DFT results

When the interface between VSi₂ and Si (110), with As segregation is calculated with r2SCAN with HSE06 band edges (remark: this method failed its lab check), the Ec − EF at the interface is 0.48 eV and the EF − Ev at the interface is 0.64 eV.
We ran r2SCAN with HSE06 band edges on Y3Si5 on Si(001), with segregated Cl (remark: this method failed its lab check) and found that its Ec − EF at the interface is 0.49 eV and its EF − Ev at the interface is 0.63 eV.
We ran r2SCAN with HSE06 band edges on the interface between VPd₂ and AlN (0001̄) (remark: this method failed its lab check) and found that its Ec − EF at the interface is 2.70 eV and its EF − Ev at the interface is 2.91 eV.
When SrPd₂ (110) (Fd3̄m) on top of Mg₂Ge (110) (Fm3̄m) is calculated with r2SCAN+rVV10 with HSE06 band edges (remark: this method failed a lab check: a barrier's change between two metals on one substrate), the Ec − EF at the interface is 0.26 eV and the EF − Ev at the interface is 0.16 eV.
We ran r2SCAN with HSE06 band edges on the interface between Na and 6H-SiC (0001̄) (remark: this method failed its lab check) and found that its Ec − EF at the interface is 2.64 eV and its EF − Ev at the interface is 0.26 eV.
When the interface between NiGe and Ga₂AsSb (001) is calculated with r2SCAN with HSE06 band edges (remark: this method failed a lab check: a barrier's change between two contacts on one III–V crystal; this method failed a lab check: a barrier's change between two nitrides or other such compounds on Si or Ge), the Ec − EF at the interface is 0.14 eV and the EF − Ev at the interface is 0.27 eV.
When the interface between HfNi₂Ga and N-terminated diamond (001) is calculated with r2SCAN with HSE06 band edges (remark: this method failed its lab check), the Ec − EF at the interface is 4.03 eV and the EF − Ev at the interface is 1.27 eV.
We ran r2SCAN+rVV10 with HSE06 band edges on NiS (022̄1) (R3m) on top of KO (010) (Cmce) (remark: this method failed a lab check: a barrier's change between two metals on one substrate) and found that its Ec − EF at the interface is 3.30 eV and its EF − Ev at the interface is 0.94 eV.
When the Ta (110)/HfO₂ (1̄11) (baddeleyite type) interface is calculated with r2SCAN+rVV10 with HSE06 band edges, the Ec − EF at the interface is 1.75 eV.
When the PdTe₂–ML ZrS₃ interface is calculated with r2SCAN+rVV10 with HSE06 band edges (remark: this method failed a lab check: a barrier's change between two contacts, against spectra), the Ec − EF at the interface is 0.253 eV and the EF − Ev at the interface is 1.771 eV.
When Ti₂GaC (0001) (P6₃/mmc) on top of Cu₃NbSe₄ (110) (P4̄3m) is calculated with r2SCAN+rVV10 with HSE06 band edges (remark: this method failed a lab check: a barrier's change between two metals on one substrate), the Ec − EF at the interface is 0.62 eV and the EF − Ev at the interface is 1.53 eV.
When SrGe on AlSb(001) is calculated with r2SCAN with HSE06 band edges (remark: this method failed its lab check), the Ec − EF at the interface is 0.79 eV and the EF − Ev at the interface is 0.78 eV.